DFT results

- tBuOH adsorbed on amorphous SiO2 with 4.1 OH per nm², non-dissociative adsorption, θ = 0.69 nm⁻²: r²SCAN+rVV10 (remark: one small patch, and a learned potential made the glass; the surface is metastable, as it has a lower form) shortest hydrogen bond donated by surface O-H groups, H···O distance 1.70 Å, largest-magnitude change in C-O bond length on adsorption (signed) 0.042 Å, maximum change in C–C bond length upon adsorption -0.010 Å